Computed values

At the r2SCAN+rVV10 level, C26H28O2S4 in P-1 shows a volume of 9.3 A^3/atom.